DFT results

nitrogen substituting for oxygen in amorphous indium gallium zinc oxide (In:Ga:Zn = 10:1:1), Fermi level at the conduction band edge, reference states ½N₂ and ½O₂, oxygen site with original nearest neighbors Ga (1.87 Å) and In (2.19, 2.31 Å) | r2SCAN meta-GGA (remark: a learned potential made the glass; not checked against measurements, and a related check on crystals missed; one site in one model; in a larger cell the conduction band may take its electrons) | formation energy (charge -1): 4.57 eV
MoHCp2 adsorbed on Mo/N-terminated β-Mo2N(001) | rev-vdW-DF2 (remark: this method missed its lab check) | formation energy (against Mo(s), CH4(g) and H2(g)): 8.61 eV
near-interface hydrogen interstitial in Al₂O₃/4H-SiC(0001), 1.2 Å into the amorphous Al2O3 from interface 1, the Si face, (0001), of 4H-SiC against Al2O3, bonded to 1 O at charge +1, bonded to 2 Al at charge -1, Fermi level at the VBM of 4H-SiC, against H2 molecules | HISS (remark: one site in one model; includes a wider rearrangement of the stack; not checked against measurements) | formation energy (charge +1): -2.62 eV
H adatom on the Ru(0001) surface with an initial O areal density of 11.8 nm⁻², in-plane cell area 1.02 nm² | rev-vdW-DF2 (remark: this method missed its lab check on clean surfaces) | formation energy (against H2(g)): -0.14 eV | change in adsorption energy from the clean surface (positive if weaker): 0.48 eV